Simulation summary

rev-vdW-DF2 predicts that an ordered monolayer of the thiol C7H8S (R-SH → RS* + H*, R = benzyl, H* on a surface anion) on pristine (110) surface of rutile SnO2 (molecular coverage 3.11 nm⁻², 2 per periodic cell) (remark: this kind of calculation missed its lab check; sensitive to the slab's thickness; such tilts were far too large) has a mean tilt of the tails from the surface normal of 52 degrees.
rev-vdW-DF2 gives an ordered monolayer of the phosphonic acid C12H11O3P (R-PO(OH)2 → RPO3H* + H*, R = biphenyl-4-yl, H* on a surface anion) on pristine (10-10) face of AlN (molecular coverage 4.32 nm⁻², 2 per periodic cell) (remark: this kind of calculation missed its lab check; such tilts were far too large; protons moved, so the layer isn't quite the equation's product; the molecules pull a cation off the surface, and may etch it) a mean tilt of the tails from the surface normal of 16.5 degrees.
rev-vdW-DF2 gives an ordered monolayer of the carboxylic acid C7H6O2 (R-COOH → RCOO* + H*, R = phenyl, H* on a surface anion) on bare tetragonal SrTiO3(001), TiO2-ended (molecular coverage 2.2 nm⁻², 2 per periodic cell) (remark: this kind of calculation missed its lab check; such tilts were far too large) a mean tilt of the tails from the surface normal of 25 degrees.